At the MVS level, the AlYMgGe2 (11-20) surface (P3m1) (6.4 Å slab) shows an IP of 4.5 eV.